Simulation summary

When the second transition state in the aqueous cleavage of the Si-N bond of SiH3-NHSiH3 (a cluster model of hydrogen-rich nitride or polysilazane) by HF with H3O⁺ (3 further explicit waters, etchant at 1 mol/L, its parts already together, associative path; at this point: Si-N breaks) is calculated with B3LYP-D4/C-PCM, the Si-N distance (bond to the leaving group) is 2.971 Å and the magnitude of the imaginary frequency is 72 cm-1. When the intermediate in the aqueous cleavage of the Si-N bond of SiH(OH)2-NHSiH3 (a cluster model of silicon nitride) by HF (3 further explicit waters, etchant at 1 mol/L, associative path; at this point: adduct) is calculated with B3LYP-D4/C-PCM, the Si-N distance (bond to the leaving group) is 2.073 Å, the Si-F distance (new bond) is 1.699 Å and the angle between the new bond and the bond to the leaving group is 175 degrees. When the third transition state in the aqueous cleavage of the Si-N bond of Si(OSiH3)2(NH2)-NHSiH3 (a cluster model of silicon oxynitride) by OH⁻ (3 further explicit waters, etchant at 1 mol/L, associative path; at this point: Si-N breaks) is calculated with B3LYP-D4/C-PCM, the Si-N distance (bond to the leaving group) is 2.459 Å and the magnitude of the imaginary frequency is 117 cm-1. We ran B3LYP-D4/C-PCM on the third TS of H2SO4-promoted hydrolytic Si–N bond scission in aqueous Si(NH2)2(OH)-NHSiH3 (a molecular model of silicon nitride) (3 further explicit waters, etchant at 1 mol/L, its parts already together, associative path; at this point: H transfer) and found that its Si-N distance (bond to the leaving group) is 1.807 Å and its magnitude of the imaginary frequency is 985 cm-1. When the fourth transition state in the aqueous cleavage of the Si-N bond of Si(NH2)2(OH)-NHSiH3 (a cluster model of silicon nitride) by water (helped by H2PO4⁻) (3 further explicit waters, etchant at 1 mol/L, associative path; at this point: H transfer) is calculated with B3LYP-D4/C-PCM, the Si-N distance (bond to the leaving group) is 1.781 Å and the magnitude of the imaginary frequency is 656 cm-1. We ran B3LYP-D4/C-PCM on the fourth intermediate in the aqueous cleavage of the Si-N bond of Si(OH)-NH at a corner of the cage Si4(NH)6, whose other corners bear H (a cluster model of silicon nitride) by water (helped by H3PO4) (3 further explicit waters, etchant at 1 mol/L, associative path; at this point: adduct) and found that its Si-N distance (bond to the leaving group) is 2.113 Å. When the first intermediate in the aqueous cleavage of the Si-N bond of Si(NH2)2(OH)-NHSiH3 (a cluster model of silicon nitride) by water (helped by acetic acid) (3 further explicit waters, etchant at 1 mol/L, associative path; at this point: adduct) is calculated with B3LYP-D4/C-PCM, the Si-N distance (bond to the leaving group) is 1.731 Å. We ran B3LYP-D4/C-PCM on the fourth transition state in the aqueous cleavage of the Si-N bond of Si(NH2)3-NHSiH3 (a cluster model of silicon nitride) by water (helped by HF) (3 further explicit waters, etchant at 1 mol/L, associative path; at this point: Si-N breaks) and found that its Si-N distance (bond to the leaving group) is 2.773 Å and its magnitude of the imaginary frequency is 38 cm-1. We ran B3LYP-D4/C-PCM on the first intermediate in the aqueous cleavage of the Si-N bond of Si(NH2)2(OH)-NHSiH3 (a cluster model of silicon nitride) by HF with H3O⁺ (3 further explicit waters, etchant at 1 mol/L, its parts already together, associative path; at this point: adduct) and found that its Si-N distance (bond to the leaving group) is 1.725 Å, its Si-F distance (new bond) is 1.758 Å and its angle between the new bond and the bond to the leaving group is 91 degrees. We ran B3LYP-D4/C-PCM on the first intermediate in the aqueous cleavage of the Si-N bond of Si(CH3)(NH2)2-NHSiH3 (a cluster model of SiCN) by acid hydrolysis with H3O⁺ (3 further explicit waters, etchant at 1 mol/L, associative path; at this point: adduct) and found that its Si-N distance (bond to the leaving group) is 1.735 Å, its Si-O distance (new bond) is 1.938 Å and its angle between the new bond and the bond to the leaving group is 88 degrees. When the first transition state for Si-N bond cleavage in the silicon nitride cluster model SiF3-NHSiH3 by H2SO4 in water (3 further explicit waters, etchant at 1 mol/L, its parts already together, associative path; at this point: Si-O forms) is calculated with B3LYP-D4/C-PCM, the Si-N distance (bond to the leaving group) is 1.703 Å, the magnitude of the imaginary frequency is 128 cm-1, the Si-O distance (forming bond) is 2.271 Å and the angle between the forming bond and the bond to the leaving group is 80 degrees. When the first intermediate in the aqueous cleavage of the Si-N bond of Si(NH2)2(OH)-NHSiH3 (a cluster model of silicon nitride) by HO2⁻ (keeping its O-O bond) (3 further explicit waters, etchant at 1 mol/L, associative path; at this point: adduct) is calculated with B3LYP-D4/C-PCM, the Si-N distance (bond to the leaving group) is 1.748 Å.